Computed values

trigonal ordered TiS1.5Se0.5 (space group P-3m1, No. 164) by LDA (remark: doubtful: it includes the strain energy of another functional's geometry) -> ΔHf -1.56 eV atom⁻¹
orthorhombic TiWO4 (space group Cmmm, No. 65), uniaxial [001] strain of -0.5% by MACE-MPA-0 (machine-learned potential) (remark: doubtful: it relaxed to a cell whose proportions differ from the given one's by over 8%) -> E(ε) − E(0) 0.190 meV atom⁻¹, longitudinal stress in uniaxial tension (+) or compression (−) -1.054 GPa
SiGe (space group Imm2) by PBE -> length of lattice vector a 3.961 Å, b lattice parameter 3.966 Å, unit cell dimension c 16.76 Å, D_calc 3.812 g/cm³, mean nearest-neighbour distance 2.410 Å
hexagonal Ga6BSi2 (space group P-62m, No. 189) by PET-OMat-S (machine-learned potential) -> ΔHf 0.34 eV atom⁻¹